First-principles data

wurtzite GaN [P63mc], Fe on Ga's site next to interstitial Li, charge 0, spin 2, about Cs symmetry by PBEsol on HSE06 geometries → summed spin population Σρ(Fe) 3.39 electrons, summed spin population Σρ(Ga) 0.12 electrons, summed spin population Σρ(Li) 0.00 electrons, summed spin population Σρ(N) 0.49 electrons